Computed values

Al2Ga3InSb6 [No. 8] by DFT (PBEsol) -> volume per atom 23.5 Å³ per atom
NiAuMg2 [P4/mmm], -0.5% biaxial strain in the (110) plane by optB86b-vdW -> N(E) within ~0.2 eV of E_F 0.449 states/eV per atom, mean Fermi velocity ⟨v_F⟩ 6.801 10⁵ m/s
Au2Hf2N3PRb2 [No. 42] by PET-OMAD-S (machine-learned potential) -> formation energy per atom -0.53 eV atom⁻¹
Ge3N8Si2Zr [No. 6] by DFT (PBEsol) -> ρ 4.554 g cm⁻³, mean nearest-neighbour distance 1.794 angstrom, unit cell dimension a 7.968 angstrom, unit cell dimension b 3.075 angstrom, c-axis lattice parameter 7.994 angstrom, lattice angle β of the conventional cell 117.3 deg